Simulation summary

Formula & Space group & observed & Functional & Calculated E$_{gap}$ [eV] \\
\hline
Cs$_{4}$PdP$_{2}$O$_{8}$ & P$\bar{1}$, No. 2 & - & HSE06 hybrid DFT & 4.08 \\
Ir$_{3}$RuO$_{8}$ & Immm, No. 71 & - & r2SCAN meta-GGA & 0.00 \\
C$_{16}$H$_{10}$N$_{2}$ & P2$_{1}$/c, No. 14 & - & HSE06 hybrid DFT & 2.69 \\
CoScGe$_{3}$ & Cmmm, No. 65 & - & r2SCAN meta-GGA & 0.00 \\
BiSr$_{4}$AsO & I4mm, No. 107 & - & r2SCAN+rVV10 & 1.42 \\
ZrRb$_{2}$Te$_{3}$ & P2$_{1}$/c, No. 14 & - & HSE06 hybrid DFT & 0.77 \\
Sr$_{3}$GeN$_{3}$ & R$\bar{3}$, No. 148 & - & r2SCAN meta-GGA & 0.43 \\
SnGa$_{4}$S$_{7}$ & Pmn2$_{1}$, No. 31 & SnGa4S7 (monoclinic, Pc): band gap 3.1 eV & HSE06 hybrid DFT & 3.39 \\
CoF$_{3}$ & C2/c, No. 15 & - & r2SCAN+U & 2.44 \\
Y$_{2}$O$_{2}$CN$_{2}$ & P6$_{3}$/mmc, No. 194 & - & HSE06 hybrid DFT & 5.18 \\